Computed values

formula & symmetry & system & functional & remark & result \\
\hline
tetragonal zirconium orthosilicate (ZrSiO₄) & I4₁/amd & (P_{Si} + N_{O}) complex, charge +1, Cs symmetry, local vibrational mode: the only one & DFT (r2SCAN) & its lab check passed, but had no case like this; may lie within the host's longitudinal optical band & ν_harm(¹⁵N) − ν_harm(¹⁴N) for isotopic substitution of the defect N -1.4 cm^-1 \\
cubic aluminum antimonide (AlSb) & F-43m & substitutional C on the Sb site at the Sb-core 30° Shockley partial, Burgers vector 1/6⟨112⟩, line along ⟨110⟩, glide plane (111), core structure: glide set, with its core atoms paired along the line, one defect per 17.5 Å of line & HSE06 on r2SCAN geometries & not checked against measurements & lowest-formation-energy charge state in the dislocation core, EF at midgap -1 e; stable q (bulk site, EF − EV = Eg/2) -1 e \\
cubic ordered In₀.₂₅Al₀.₇₅As & P-43m & Ru_{Al} center, chemically ordered alloy & DFT (r2SCAN) & this charge state isn't settled & QTAIM charge of the Ru atom with the defect in the -1 charge state 0.14 e \\
zircon-type hafnium orthosilicate & - & (Vac_{O} + Ti_{Hf}) complex, charge -2, spin 1, about Cs symmetry, nucleus: O with 1 Si at 1.69 Å and 2 Hf at 2.14 to 2.22 Å, 3.97 Å from the atom with the most spin & r2SCAN on HSE06 geometries & - & ¹⁷O NQCC -2.63 MHz; spin density integrated over the atom's Voronoi cell 0.000 electrons \\
cubic tungsten (W) & Im-3m & Ag_W at a ⟨100⟩-type edge dislocation, slip vector ⟨100⟩ on (011), line sense along ⟨011⟩, one defect per 8.9 Å of dislocation length & r2SCAN on PBEsol geometries & this method missed its lab check & dislocation binding energy Eb (Eb > 0 means attraction) 1.76 eV \\
gallium(III) arsenide (GaAs) & - & (Vac_{Ga} + Sc_{Ga}) complex, in the lowest-energy configuration along its migration path & hybrid DFT (HSE06) & a rival form or path lies close; the same calculation in r2SCAN missed its lab check & P_min (q = -3, EF at VBM), lowest principal value of the elastic dipole tensor Pij (P > 0 for expansion) -2.5 eV; intermediate principal value of the elastic dipole tensor (positive = expansive) for charge state -3, Fermi level at the VBM -0.9 eV; largest principal elastic dipole component, q = -3, Fermi level referenced to and set at the VBM (positive sign for lattice dilation) -0.6 eV \\
low-density amorphous InGaZnO₄ (4.75 g/cm³) & - & O atom (neighbours Ga at 1.87 Å (which has 5 O), Ga at 1.87 Å (4 O), Ga at 1.96 Å (5 O)), undefected host, quenched structure no. 7, broadening width 1 eV, energies corrected to reproduce the experimental peak in ZnO & r2SCAN with half a core hole & not checked against measurements; a learned potential made the glass & O K-edge XAS peak cross-section (1st of 2 peaks) 1.30 Mb; oxygen K-edge photoabsorption cross section at peak 2 of 2 1.27 Mb \\
6-layer WSe₂ in AbA BcB CaC BcB AbA BcB stacking & - & site order: bottom to top, uppercase = anion & r2SCAN+rVV10 & not checked against measurements & energy of the valence band top at the Gamma point measured from the vacuum level above -5.040 eV; contribution of layer 1 from the bottom to the valence band maximum 3 %; contribution of layer 2 from the bottom to the valence band maximum 21 %; contribution of layer 3 from the bottom to the valence band maximum 40 %; contribution of layer 4 from the bottom to the valence band maximum 26 %; contribution of layer 5 from the bottom to the valence band maximum 8 % \\
amorphous Al₂O₃ bearing 7.2 OH groups per square nanometer & - & C atom (in C16H41HfN4; bonded to 2 H, N and C; C-N 1.47 Å, C-C 1.53 Å) of reacted Hf(NEt2)4 (turned into C16H41HfN4 (with H from the slab, on O)), at a coverage of 0.45/nm² & HSE06 ΔSCF on r2SCAN+rVV10 geometries & not checked against measurements; one small patch, and a learned potential made the glass; the surface is metastable, as it has a lower form; other products may be lower & core-level C 1s binding-energy shift (relative to C bonded to 2 H, N and C in gaseous Hf(NEt2)4, a mean over 8 such atoms) -0.60 eV \\
monoclinic hafnia & P2₁/c & (Hᵢ + In_{Hf}) complex, charge +1, spin 1/2, about C1 symmetry, nucleus: O with 3 Hf at 2.09 to 2.14 Å and 1 O at 2.32 Å, 2.32 Å from the atom with the most spin & hybrid DFT (HSE06) & - & l = 1 component of the spin population in the atom's PAW sphere 0.265 electrons \\
the aqueous cleavage of the Si-N bond of Si(NH2)3-NH2 (a cluster model of silicon nitride) by F⁻ & - & 3 further explicit waters, etchant at 1 mol/L, associative path & ωB97M-V/SMD//B3LYP-D4 & this method missed its lab check & G_rel of the 3rd intermediate (adduct, T = 25 °C, zero at isolated reactants) 39.2 kJ/mol \\
Si(100) 2×1 with both atoms of every dimer bearing one H & - & etch step I(g) → I (on its neighbour Si and a further Si), with the surface's Si-Si parted (the first reaction of I• near the Si-Si back bond of (*Si)2(*SiH)SiI), simulation cell with a 1.18 nm² cross-section parallel to the surface & r2SCAN+rVV10 & this method missed its lab check on barriers; a barrierless path may exist; a lower path may exist; another bond may react more easily; semilocal DFT tends to lower or remove radicals' barriers; the saddle may be that of another motion; without the halogen atom's spin-orbit coupling & ΔETS (relative to the separated reactants) -0.24 eV \\